{"formula": "CsZnBiF6", "sg": "P312, #149", "case": "ε_biax = -1.5% in the (10-10) plane, all other strains zero", "xc": "GGA-PBEsol", "energy relative to the unstrained structure [meV atom⁻¹]": 1.653, "average in-plane stress (tensile positive) [GPa]": -0.882}